Calculated properties

Within DFT (PBEsol), hafnium zirconium titanium oxide (Hf2ZrTiO8) (Amm2) (remark: doubtful) is found to have an electron effective mass of 1.33 mₑ.

CaAl2HfO6 (R32) was studied in DFT (PBE), where its electron effective mass equals 0.70 mₑ.

Within DFT (PBE), lead bismuth niobium oxide (Pb2BiNbO6) (Amm2) (-2% equibiaxial strain in (010)) (remark: doubtful) is found to have an electron effective mass of 0.57 mₑ.

Li8HfO6 (R-3) was studied in DFT (PBE) (remark: doubtful), where its electron effective mass equals 1.59 mₑ.

Within DFT (PBEsol), Pb2Cs2Cl3Br3 (Cm) (+0.8% equibiaxial strain in (100)) is found to have an electron effective mass of 0.26 mₑ.

Within DFT (PBEsol), a sheet of SnS2 is found to have an electron effective mass of 0.35 mₑ.

magnesium tantalum niobium oxide (MgTaNbO6) (P-421m) (+1.5% equibiaxial strain in (100)) was studied in DFT (PBEsol) (remark: doubtful: the k-points may have missed a band edge, or a crossing of bands), where its electron effective mass equals 1.32 mₑ.

RbAlO2 (Fd-3m) (+3% biaxial strain in the (110) plane, other dimensions held) was studied in DFT-LDA, where its electron effective mass equals 0.37 mₑ.

lanthanum yttrium aluminum oxide (LaYAl2O6) (I-42m) (-1.5% equibiaxial strain in (001)) was studied in r2SCAN meta-GGA, where its electron effective mass equals 0.61 mₑ.

zinc-blende GaP (F-43m) was studied in PBE+SOC (remark: doubtful), where its electron effective mass equals 0.10 mₑ. In experiments on it, the electron mass is 0.35 m_e (298 K).

Within WC, silver indium chloride (AgInCl4) (C2/m) is found to have an electron effective mass of 0.46 mₑ.

Within DFT (PBE), potassium lithium tantalum oxide (KLiTa2O6) (Pmm2) (under uniaxial strain of +1.6% in the [010] direction) is found to have an electron effective mass of 0.49 mₑ.

Within r2SCAN meta-GGA, Ca3SiSe (Imma) (-2% equibiaxial strain in (001)) is found to have an electron effective mass of 0.58 mₑ.

Within vdW-DF2, lead zirconium hafnium oxide (Pb2ZrHfO6) (Cm) (remark: doubtful) is found to have an electron effective mass of 0.36 mₑ.

silica (Cc) was studied in r2SCAN meta-GGA, where its electron effective mass equals 0.55 mₑ. Experimentally, SiO2 (amorphous) has an electron mass of 0.5 m_e (film, tunnelling effective mass, thermally grown thin oxide, Fowler-Nordheim tunnelling).

ScYSi2O7 (C2) (+2.4% equibiaxial strain in (001)) was studied in r2SCAN meta-GGA, where its electron effective mass equals 2.08 mₑ.